PBE predicts that Fe<sub>3</sub>Ni<sub>3</sub>AsP<sub>2</sub> [Pm] has an avg. 1NN shell distance (Ni site) of 2.563 Å.